Crystal & Symmetry & Functional & ρλ along the worst axis [×10⁻¹⁶ Ω m²] \\
\hline
orthorhombic Ag7 Al2 Ga2 & Imm2, no. 44 & r2SCAN & 17.3 \\